LDA run on CdPt2Sn (P-6m2) finished: E_f = -0.29 eV per atom
SCAN run on O4TaV (I4_1md) (remark: doubtful: it includes the strain energy of another functional's geometry) finished: E_f = -2.97 eV per atom
LDA run on AlO4ScZn (R3m) finished: E_f = -2.79 eV per atom
LDA run on ZrSn3Se7S (Cm) finished: E_f = -0.56 eV per atom
PET-OMat-S (machine-learned potential) run on S4SnW (Pmma) (remark: doubtful: it includes the strain energy of another functional's geometry) finished: E_f = -0.23 eV per atom
GGA-PBEsol run on monoclinic ZrO2 (P21/c) finished: E_f = -3.56 eV per atom; vs observed: formation enthalpy -1094.8 kJ/mol (monoclinic, 298 K)
PET-OMat-S (machine-learned potential) run on GeIn2Te4 (R-3m) (remark: doubtful: it includes the strain energy of another functional's geometry) finished: E_f = -0.20 eV per atom
PBE+D3(BJ) run on I2LaO2Y (Imma), free-standing 2D crystal, layer number N = 1 finished: E_f = -2.91 eV per atom
GGA-PBE run on CoFe3Ni8 (Pmmm) finished: E_f = -0.08 eV per atom
PET-OMat-S (machine-learned potential) run on SrRu2As2 (I4/mmm) finished: E_f = -0.64 eV per atom
r²SCAN+D3(BJ) run on yttrium monochloride (R-3m) finished: E_f = -1.74 eV per atom
GGA-PBEsol run on AlSi2Y2 (Immm) (remark: doubtful: it includes the strain energy of another functional's geometry) finished: E_f = -0.82 eV per atom
GGA-PBEsol run on AsLi4P3Zn4 (P-43m) finished: E_f = -0.54 eV per atom
PW91 run on CdMg6O8Zn (Cm) finished: E_f = -2.44 eV per atom
r²SCAN run on hafnium ditelluride (P-3m1) (remark: doubtful: it includes the strain energy of another functional's geometry) finished: E_f = -0.96 eV per atom
MACE-MPA-0 (machine-learned potential) run on Al2CdHg3Pd2 (Pm) finished: E_f = -0.20 eV per atom
PET-MAD-S 1.6 (machine-learned potential) run on cubic lead fluoride finished: E_f = -2.60 eV per atom; vs observed: formation enthalpy -161.6 kcal/mol (β, 298 K)
PET-OMat-S (machine-learned potential) run on As3Ga5P2 (R3m) finished: E_f = -0.36 eV per atom
PET-OMat-S (machine-learned potential) run on CdTe2Zn (R3m) finished: E_f = -0.45 eV per atom
LDA run on Mn5Ni4Pt3 (Pm) (remark: not the ground state; doubtful: it includes the strain energy of another functional's geometry) finished: E_f = -0.01 eV per atom
GGA-PBE run on Si3Ge2C3 (Fmm2) (remark: doubtful: it includes the strain energy of another functional's geometry) finished: E_f = 0.31 eV per atom
GGA-PBE run on Hf2N5TiZr2 (R-3m) (remark: doubtful: it includes the strain energy of another functional's geometry) finished: E_f = -1.81 eV per atom
r²SCAN run on zincblende zinc sulfide finished: E_f = -1.00 eV per atom; vs observed: formation enthalpy -205.98 kJ/mol (sphalerite, 298.15 K)
SevenNet-0+D3(BJ) (machine-learned potential) run on S3Sb4Se3 (Pmn2_1) finished: E_f = -0.34 eV per atom
r²SCAN run on Mn2IrPt (C2/m) (remark: not the ground state; doubtful: it includes the strain energy of another functional's geometry) finished: E_f = -0.22 eV per atom
GGA-PBEsol run on CaSr3 (P6_3/mmc) finished: E_f = 0.01 eV per atom
PET-OMat-S (machine-learned potential) run on Ga8LiNa (C2/m) finished: E_f = -0.13 eV per atom
r²SCAN+D3(BJ) run on In5N2P3 (R3m) (remark: doubtful: it includes the strain energy of another functional's geometry) finished: E_f = -0.09 eV per atom
GGA-PBE run on Pt2GeSi (Pm) (remark: doubtful: it includes the strain energy of another functional's geometry) finished: E_f = -0.55 eV per atom
PET-OMAD-S (machine-learned potential) run on MoReS4 (C2/m), free-standing 2D crystal, layer number N = 1 (remark: doubtful: it includes the strain energy of another functional's geometry) finished: E_f = -0.68 eV per atom
PBEsol+D3(BJ) run on N4Si2Sn (P2_1/m) (remark: doubtful: it includes the strain energy of another functional's geometry) finished: E_f = -0.85 eV per atom
PET-OMAD-S (machine-learned potential) run on W2MoSi6 (Immm) finished: E_f = -0.50 eV per atom